Calculated properties

PBEsol on HSE06 geometries gives Ge_N in wurtzite GaN (space group No. 186) (charge 0, spin 1/2, about C1 symmetry, nucleus: Ga with 4 N at 1.93 to 1.95 Å, 4.94 Å from the atom with the most spin) (remark: the isotropic part lacks core polarization) an isotropic ⁶⁹Ga hyperfine coupling a of 32.4 MHz and an axial ⁶⁹Ga hyperfine coupling b (A∥ = a + 2b) of 3.27 MHz.